DFT results

| Compound | Symmetry | System | Method | Energy in LDA above the mixture of its competing phases [meV per atom] |
|---|---|---|---|---|
| Sc16Ge11Te | No. 81 | compare: mixture | LDA against the same mixture relaxed again | 19 |
| YIrAl2 | No. 63 | compare: mixture | LDA against the same mixture relaxed again | 54 |
| Pt3Rh6Se16 | No. 10 | compare: mixture | LDA against the same mixture relaxed again | 54 |
| SrBeSi | No. 194 | compare: mixture | LDA against the same mixture relaxed again | 70 |
| Hf2AlN MAX phase | - | compare: mixture | LDA against the same mixture relaxed again | 4 |
| Y5Ni10Al2 | No. 44 | compare: mixture | LDA against the same mixture relaxed again | 62 |
| Pt5Ga3 | No. 65 | compare: mixture | LDA against the same mixture | 4 |
| La5Ge3 | No. 193 | compare: mixture | LDA against the same mixture relaxed again | 41 |
| TaMo7Ge4Si12 | No. 123 | compare: mixture | LDA against the same mixture relaxed again | 8 |
| DyFeSi | P4/nmm | compare: mixture | LDA against the same mixture | -104 |
| Ti2C | P-3m1 | compare: mixture | LDA against the same mixture relaxed again | 64 |
| Ni2IrPt2 | R-3m | compare: mixture | LDA against the same mixture relaxed again | 48 |
| Hf(CN2)2 | P42/mnm | compare: mixture | LDA against the same mixture relaxed again | 60 |
| LiLaAg15Ga8Al7Se32 | No. 3 | compare: mixture | LDA against the same mixture relaxed again | 29 |
| Ti5Al3N3 | No. 156 | compare: mixture | LDA against the same mixture relaxed again | 53 |
| PbGe24Si11O72 | P2 | compare: mixture | LDA against the same mixture relaxed again | 152 |
| ZrNiSb | No. 62 | compare: mixture | LDA against the same mixture relaxed again | 1 |
| Ru5Si | No. 189 | compare: mixture | LDA against the same mixture relaxed again | 192 |
| NbPS | Immm | compare: mixture | LDA against the same mixture relaxed again | 32 |
| FeCo2Si3 | Cmmm | compare: mixture | LDA against the same mixture relaxed again | 144 |
| Fe7Co11 | No. 65 | compare: mixture | LDA against the same mixture relaxed again | 32 |
| ScCuSb | No. 216 | compare: mixture | LDA against the same mixture relaxed again | 114 |
| BiZn2Ta3O12 | P-421m | compare: mixture | LDA against the same mixture relaxed again | 46 |
| SrY2Zr6N9 | No. 12 | compare: mixture | LDA against the same mixture relaxed again | 19 |
| RbKBa5Nb8O26 | No. 123 | compare: mixture | LDA against the same mixture relaxed again | 47 |
| Na2As7Te12 | C2/m | compare: mixture | LDA against the same mixture relaxed again | 38 |
| AgNiAlBr6 | No. 146 | compare: mixture | LDA against the same mixture relaxed again | 4 |
| FeCoAs | No. 216 | compare: mixture | LDA against the same mixture relaxed again | 39 |
| ErCo3Si2 | No. 74 | compare: mixture | LDA against the same mixture relaxed again | -63 |
| NaCe2Y5Th2N10 | No. 156 | compare: mixture | LDA against the same mixture relaxed again | 68 |
| Ca2HfO4 | No. 26 | compare: mixture | LDA against the same mixture relaxed again | 58 |
| CaTi2Ta4N10 | Cm | compare: mixture | LDA against the same mixture relaxed again | 50 |